DFT results

Within HSE06-D3(BJ)//r2SCAN+rVV10 with a ωB97M-V cluster correction, the etch step (*O)SiCl3 + HCl(g) + H2O(g) → *OH + H2O(g) + SiCl4(g) (HCl breaking the last Si-O back bond, with H2O as the proton's relay; once the site has reacted with 2 HCl) on α-cristobalite SiO2(101) with 4.9 single silanols per nm² (1.63 nm² cell) (remark: r2SCAN+rVV10 missed its lab check on barriers; a higher saddle may lie on the way; a proton is already shared or passed in the adsorbed state; other bonds change too; the saddle covers only a later part of the step; the saddle covers only part of the step) is found to have an activation barrier (from the adsorbed state) of 1.99 eV and an overall barrier (largest rise from any state to a later one, desorption included) of 1.99 eV. The reaction BCl3 → BCl2* + Cl* (dissociative adsorption) on bare Ge(100), with buckled dimers (p(2×2)) (1.28 nm² cell) was studied in r2SCAN+rVV10 (remark: this method missed its lab check on barriers; a barrierless path may exist), where its activation barrier (from the adsorbed state) equals 0.00 eV, its transition-state energy (relative to the separated reactants) equals -0.99 eV and its reverse barrier equals 0.33 eV. Within HSE06-D3(BJ)//r2SCAN+rVV10, the reaction B-N-H* + SiH2Cl2 → B-N-SiH2Cl* + HCl (next cycle's ligand exchange; following N-H* + BCl3 → N-BCl2* + HCl and then N-BCl2* + NH3 → N-BCl(NH2)* + HCl and then N-BCl(NH2)* + NH3 → N-B(NH2)2* + HCl; the grafted B is bonded to one NH of the surface) on β-phase Si₃N₄(0001) at coverages of 6.0 NH₂ nm⁻² and 6.0 NH nm⁻² (1.50 nm² cell) (remark: r2SCAN+rVV10 missed its lab check on barriers) is found to have an activation barrier (from the adsorbed state) of 0.50 eV, a transition-state energy (relative to the separated reactants) of -0.23 eV, a reverse barrier (from the adsorbed products) of 0.77 eV and an overall barrier (largest rise from any state to a later one, desorption included) of 1.21 eV. Within r2SCAN+rVV10, the reaction O-H* + ZrBr4 → O-ZrBr3* + HBr (first ligand exchange) on (0001) surface of α-Al₂O₃, hydroxylated with 15.3 bridging OH per nm² (1.37 nm² cell) (remark: this method missed its lab check on barriers; a higher saddle may lie on the way; no saddle was found) is found to have an activation barrier (from the adsorbed state) of 1.44 eV. The reaction Si-H* + Sn(iPr)(NMe2)3 → Si-Sn(iPr)(NMe2)2* + HNMe2 (ligand exchange on a hydrogen-ended surface) on H-terminated Si(100)-(2×1) with one H per dimer atom (1.18 nm² cell) was studied in RPBE//r2SCAN+rVV10 (remark: not checked against measurements), where its activation barrier (from the adsorbed state) equals 0.34 eV, its transition-state energy (relative to the separated reactants) equals 0.87 eV and its reverse barrier (from the adsorbed products) equals -0.29 eV.